formula  symmetry  case  method  remark  result
a-InGaZnO₄ with OH coverage of 6.9 nm⁻²  -  Ta atom (in C6H19N3OTa; bonded to O and 3 N, and to 2 O of the surface) of the adsorbed product of the step O-Ta(NMe2)4* + H2O → O-Ta(NMe2)3(OH)* + HNMe2 (earlier: Ta(NMe2)5 binds at O-H and loses NMe2 as HNMe2), coverage 0.86 per nm²  HSE06 ΔSCF on r2SCAN+rVV10 geometries  its lab check passed, but had no case like this; one small patch, and a learned potential made the glass; the surface is metastable, as it has a lower form; its calibration, in a metal, may not carry over; the product may have lower forms; less sure for a transition metal in a compound  E_B(Ta 4f7/2) (adsorbate-free surface E_vac = 0, calibrated to one experimental line) 30.19 eV
Sn substituting for Rh at the Σ3 (112)[1-10] symmetric tilt grain boundary in CsCl-type RhAl  -  most stable site, one solute atom per 0.87 nm²  r2SCAN  -  nearest Rh neighbor distance of the Sn solute 2.60 angstrom; nearest Al neighbor distance of the Sn solute 2.72 angstrom; Sn solute charge from Bader analysis -0.41 e; atomic volume of the Sn solute (Voronoi) 15.4 Å^3
h-boron nitride  P6₃/mmc, hexagonal  N_B, net spin 0 μB at charge 0 and 1 μB at charge -1  DD-r2SCAN  a lower electronic state was found; the same atoms are lower as another defect; other motions may carry the capture; one vibration describes it poorly; from an extrapolated curve; such barriers missed their lab check, and real ones can be far lower  Marcus activation energy for hole capture by the defect in charge state -1 0.87 eV
In-Ga-Zn oxide (amorphous, 10:1:1 metal atomic ratio)  -  In atom (bonded to 5 O; 2.76 Å from the defect) at an O vacancy (charge +2; the missing O was bonded to 4 In; nearest metals In at 2.2 Å, In at 2.4 Å, In at 2.7 Å, In at 2.8 Å and In at 3.5 Å)  HSE06 on r2SCAN geometries  such values missed their lab check, which had only other elements; a learned potential made the glass  ¹¹⁵In quadrupolar coupling constant C_Q 342 MHz